Calculated properties

[r²SCAN+rVV10] bare θ-TaN(0001), ending in Ta, surface Ta atom (bonded to H and 3 N; level with the adsorbate-free surface's top heavy atom) beside reacted acetic acid (split into C2H3O (on Ta), O (on Ta) and H (on Ta)), coverage 1.12 per nm² (remark: the surface is metastable, as it has a lower form; other products may be lower): bond length Ta-H = 2.01 Å, shortest bond length Ta-N = 2.23 Å, longest bond length Ta-N = 2.24 Å
[r²SCAN + Kubo-Greenwood on PBEsol geometries] Ni₃Al (trinickel aluminide) in Pm3̄m, #221, anti-site disordering, LRO parameter S = 0.90 (S = 1 ordered, S = 0 random), ferromagnetic starting moments, static lattice, direction-averaged (remark: not checked against measurements; the extrapolation to zero broadening is over 20% unsure; spin-orbit coupling, which is left out, would probably raise it; functionals differ widely on it; any ferromagnetism of this host is weak, and may not be real; this functional tends to overestimate metals' moments): residual resistivity of one spin channel alone (spin parallel to the starting moments) = 40 μΩ cm, residual resistivity of one spin channel alone (spin antiparallel to the starting moments) = 170 μΩ cm
[PBEsol on r²SCAN geometries] Ti substituting for Ru in amorphous Ru₅₀Ti₅₀, arithmetic mean over sites (remark: the same calculation in r2SCAN missed its lab check; a learned potential made the glass; only 2 sites gave a value; sites were chosen for an easy hop of the host's atom): activation energy of the vacancy hop relative to Ru's own (barrier difference less binding) = 0.21 eV
[r²SCAN ΔSCF on r²SCAN+rVV10 geometries] hydroxylated α-cristobalite SiO₂(101) (single silanols, 4.9 OH/nm²), surface O atom (bonded to H and Si, and to Ta of the adsorbate; donating an H bond to O; 0.1 Å below the adsorbate-free surface's top heavy atom) beside the adsorbed product of the step O-TaCl4* + NH3 → O-TaCl3(NH2)* + HCl (earlier: TaCl5 binds at O-H and loses Cl as HCl), surface concentration Γ = 0.61 nm⁻² (remark: its lab check passed, but had no case like this; the product may have lower forms): core-level O 1s binding energy (from the vacuum level of the adsorbate-free surface, calibrated to one measured line) = 539.21 eV, core-level O 1s binding-energy shift (relative to the substrate's own line) = 1.24 eV, initial-state part of the O 1s shift (relative to the substrate's own line) = 1.22 eV, final-state (screening) part of the O 1s shift (relative to the substrate's own line) = 0.02 eV
[harmonic transition-state theory on rev-vdW-DF2] the reaction Mo(N(CH3)2)4(NH3)* → Mo(N(CH3)2)3(NH3)* + N(CH3)2* on Mo/N-terminated β-Mo2N(001) (remark: this method missed its lab check on barriers; only an estimate, as no saddle converged): log10 of the forward rate constant in s⁻¹ (200 °C) = 12.0, log10 of the forward rate constant in s⁻¹ (300 °C) = 12.2, log10 of the forward rate constant in s⁻¹ (400 °C) = 12.3, log10 of the backward rate constant in s⁻¹ (300 °C, per site at unit coverages) = -0.9
[r²SCAN ΔSCF on r²SCAN+rVV10 geometries] pristine C54 TiSi₂(001), surface Si atom (bonded to 2 Si and 4 Ti, and to Si of the adsorbate; 0.1 Å above the adsorbate-free surface's top heavy atom) beside reacted SiMe3F (split into C3H9Si (on Si and Ti) and F (on Ti)), surface concentration Γ = 0.64 nm⁻² (remark: its lab check passed, but had no case like this; the thin slab distorts; the surface is metastable, as it has a lower form; other products may be lower): core-level Si 2p3/2 binding energy (from the Fermi level, calibrated to one measured line) = 99.05 eV, core-level Si 2p3/2 binding-energy shift (relative to the substrate's own line) = 0.08 eV, initial-state part of the Si 2p3/2 shift (relative to the substrate's own line) = 0.09 eV, final-state (screening) part of the Si 2p3/2 shift (relative to the substrate's own line) = -0.01 eV
[rev-vdW-DF2] uncoated rutile-phase SnO₂(110), ordered monolayer of the carboxylic acid C8H8O2 (R-COOH → RCOO* + H*, R = benzyl, H* on a surface anion) (remark: this kind of calculation missed its lab check; sensitive to the slab's thickness; at one density or more, not every molecule is bonded to the surface; at one density or more, protons moved, so the layer isn't quite the equation's product): packing density with the lowest energy per molecule (out of 2.33, 3.11 and 4.66) = 2.33 molecules/nm²
[DD-PBE0 on HSE06 geometries] h-BN in P63/mmc, B on N's site, at the measured lattice, charge -1, spin 1/2, about C3v symmetry, nucleus: N with 3 B at 1.42 to 1.46 Å, 2.61 Å from the atom with the most spin, mean of 6 alike: isotropic ¹⁴N hyperfine coupling a = -0.47 MHz, axial ¹⁴N hyperfine coupling b (A∥ = a + 2b) = 0.52 MHz, quadrupole coupling eQVzz/h of ¹⁴N = -0.71 MHz, net spin on the atom (in its Voronoi cell) = 0.011 electrons
[DFT (r2SCAN)] amorphous InGaZnO4 of low density (5.24 g/cm³), In atom (neighbours O at 2.01, 2.03, 2.05 and 2.12 Å; nearest metal In at 3.07 Å; 2.57 Å from the defect) at an O vacancy with one H 3.9 Å away (charge 0; as H on metal; the missing O was bonded to 1 In, 2 Ga and 1 Zn; the metals nearest to the vacant site are In at 2.0 Å, Zn at 2.3 Å, Zn at 2.4 Å, In at 2.6 Å and Zn at 3.5 Å) (remark: a learned potential made the glass; it may ionize in a larger cell; this form is never the stable one in HSE06): net s spin on the atom (in its PAW sphere) = 0.014 electrons, net p spin on the atom (in its PAW sphere) = 0.004 electrons, net d spin on the atom (in its PAW sphere) = 0.001 electrons
[DFT (r2SCAN)] hexagonal lanthanum oxide in P3̄m1, #164, Si_La–N_O center, charge +3, at a 4-fold site of O, C1 symmetry, local vibrational mode: the 2nd highest of 5 (remark: its lab check passed, but had no case like this): harmonic wavenumber = 930 cm-1, harmonic wavenumber (³⁰Si in place of ²⁸Si at the defect's Si) = 916 cm-1
[optB86b-vdW on r²SCAN geometries] TiRu in Pm3̄m, #221, indium diffusion via vacancies, substitutional on the Ru site, paired with a Ru vacancy, chemical potentials limited by the elemental phases or spontaneous vacancy formation, competing compounds neglected (remark: the same calculation in r2SCAN missed its lab check; a structure wasn't relaxed in its final electronic state; an upper bound; diffusion in real samples may be far faster): activation energy of diffusion with equilibrium vacancies (Ru-rich) = 6.55 eV, activation energy of diffusion with equilibrium vacancies (Ti-rich) = 5.03 eV
[hybrid DFT (HSE06)] Zn_Hf defect near the interface between amorphous HfO₂ and the amorphous InGaZnO₄ beneath it, 0.5 Å from interface 2 in a-HfO₂, coordinated by 8 O (remark: one site in one model; a metastable level; includes a wider rearrangement of the stack; involves a charge at which the stack's own anions bond to each other; not converged with the cell's size; this method missed its lab check): transition level above valence band of amorphous HfO2 (+1/0) = 0.77 eV, transition level below conduction band of amorphous HfO2 (+1/0) = 4.78 eV
[transition-state theory on r²SCAN+rVV10] single Cr adatom at an A step (with a square microfacet) of Au(111) (remark: this method missed its lab check on barriers): rate per path of descending the step by a hop (25 °C) = 820000 s⁻¹, rate per path of descending the step by a hop (100 °C) = 1.6e+07 s⁻¹, rate per path of descending the step by a hop (250 °C) = 4.9e+08 s⁻¹, rate per path of descending the step by a hop (400 °C) = 3.2e+09 s⁻¹
[hybrid DFT (HSE06)] an O vacancy near the interface of Al2O3 on Si(001), 1.0 Å into the amorphous Al2O3 from interface 2, the lower (001) face of Si against Al2O3, at a site bonded to 2 Al + 1 Si (remark: one site in one model; this method missed its lab check): isotropic Si-29 hyperfine coupling of the atom with the most spin (charge state +1) = -262.3 MHz
[DFT (r2SCAN)] interstitial O near the interface of SiO2 on 4H-SiC(1-100), 5.5 Å into the 4H-SiC from interface 2, bonded to 1 C + 1 Si at charge 0, bonded to 4 Si at charge -2 (remark: one site in one model; one charge is only metastable; the same calculation in HSE06 missed its lab check): transition level above valence band of 4H-SiC (0/-1) = 2.97 eV
[r²SCAN ΔSCF on r²SCAN+rVV10 geometries] NH₂/NH-terminated β-Si₃N₄(0001) with 6.0 NH₂ nm⁻² and 6.0 NH nm⁻², N atom (in NH; bonded to H, and to N of the surface; accepting an H bond from N) of reacted atomic N (turned into NH (with H from the slab, on N)), surface concentration Γ = 0.67 nm⁻² (remark: its lab check passed, but had no case like this; other products may be lower; about the mean of a spin-split line): initial-state part of the N 1s shift (relative to the substrate's own line) = 1.81 eV